Calculated properties

* CdGaSbTe [R3m], substitutional Al on the Ga site, 1 of 7 replaced: GW (G0W0 from r2SCAN) computed largest eigenvalue gap in the neighborhood of the Fermi level 0.696 eV, computed HOMO-LUMO energy gap ΔEHL 0.696 eV